First-principles data

When Cd4SeS3 [P-43m, #215] is calculated with DFT-PBEsol, the mean electron effective mass is 0.09 electron masses.
We ran DFT-PBE on a 2D sheet of Bi2Te2Se and found that its mean electron effective mass is 0.10 electron masses.
We ran mBJ on Ag7NaO4 [R-3m, #166] (on the lattice of CuAg7O4) and found that its mean electron effective mass is 0.71 electron masses.
We ran DFT-PBEsol on Cd4SeTe3 [Pmm2, #25] and found that its mean electron effective mass is 0.05 electron masses.
When LuF3 [P-3m1, #164] is calculated with DFT-PBE, the mean electron effective mass is 0.52 electron masses.
When a 2D sheet of In4TeSeS2 is calculated with GLLB-SC, the mean electron effective mass is 0.24 electron masses.
We ran DFT-PBEsol on GaIn4P5 [Imm2, #44] (-1.2% uniaxial strain along [001]) and found that its mean electron effective mass is 0.06 electron masses.
When NbTaLi2O6 [R3, #146] (+2.25% biaxial strain in the (10-10) plane, other dimensions held) is calculated with RPBE (remark: doubtful), the mean electron effective mass is 2.73 electron masses.